Simulation summary

ordered Sn1.5Ge1.5N4 in R-3m, rhombohedral | r²SCAN+D3(BJ)-ATM | calculated lowest direct band-gap energy E_dir 1.000 eV
TaPb2LaO6 in Pmm2, orthorhombic | r2SCAN | calculated lowest direct band-gap energy E_dir 2.362 eV
Al2ScLaO6 in Imm2, orthorhombic | PBE0 | calculated lowest direct band-gap energy E_dir 6.248 eV
WSeTe in Cm | optB88-vdW | calculated lowest direct band-gap energy E_dir 0.834 eV